Simulation summary

When Mn2MoNb3 [P4/mmm] is calculated with r2SCAN, the Bader partial charge averaged over Nb sites is 0.54 e, the Bader partial charge averaged over Mo sites is -0.64 e and the Bader partial charge averaged over Mn sites is -0.48 e.
When Am3LaMn4O12 [Pm] is calculated with r2SCAN+U, the Bader partial charge averaged over La sites is 2.15 e, the Bader partial charge averaged over Mn sites is 1.79 e, the Bader partial charge averaged over Am sites is 2.10 e and the Bader partial charge averaged over O sites is -1.30 e.